Simulation summary

1. rock-salt ZrC (Fm-3m): PBEsol lattice constant a 4.671 Å, density 6.726 g/cm³, mean distance to the nearest neighbour 2.336 Å, mean distance from Zr to its 6 nearest neighbours 2.336 Å [experiment: a = 4.683 Å (NaCl type, 296 K), density 6.63 g/cm³ (NaCl type, theoretical density)]